Calculated properties

PW91 gives tetragonal ordered In$_{0.5}$Ga$_{0.5}$Te (P4/mmm, No. 123) a ΔE$_f$ of -0.3 eV per atom.

MACE-MPA-0 (machine-learned potential) predicts that HfTi (C2) has a ΔE$_f$ of 0.0 eV per atom.

r²SCAN predicts that monoclinic Pt1 S4 Ta1 (P2/m, No. 10) (remark: doubtful: it includes the strain energy of another functional's geometry) has a ΔE$_f$ of -0.7 eV per atom.

PBEsol predicts that an isolated sheet of Pb1 S1 Se1 Sn1 has a ΔE$_f$ of -0.4 eV per atom.

vdW-DF-cx gives tetragonal B1 Cu2 Ga1 S4 (I$\bar{4}$, No. 82) (remark: doubtful: it includes the strain energy of another functional's geometry) a ΔE$_f$ of -0.6 eV per atom.

LDA gives orthorhombic Al1 B2 N3 (Amm2, No. 38) (remark: doubtful: it includes the strain energy of another functional's geometry) a ΔE$_f$ of -1.2 eV per atom.

PBEsol predicts that β-tin(IV) nitride (P6$_3$/m, No. 176) (remark: doubtful: it includes the strain energy of another functional's geometry) has a ΔE$_f$ of 0.2 eV per atom.

revPBE predicts that rhombohedral Ba3 Mn2 Se8 (R$\bar{3}$m, No. 166) (remark: doubtful: it includes the strain energy of another functional's geometry) has a ΔE$_f$ of -0.9 eV per atom.

PET-OMat-S+D3(BJ) (machine-learned potential) predicts that In2AlGaP3As (Amm2) has a ΔE$_f$ of -0.3 eV per atom.

PET-OMat-S (machine-learned potential) predicts that YSc2Al3N6 (C2) has a ΔE$_f$ of -1.4 eV per atom.

r²SCAN gives tetragonal Cs1 Cu4 S3 (P4/mmm, No. 123) a ΔE$_f$ of -0.5 eV per atom.

PBEsol predicts that tetragonal Mg1 Pb2 Sn2 Te5 (P4mm, No. 99) has a ΔE$_f$ of -0.2 eV per atom.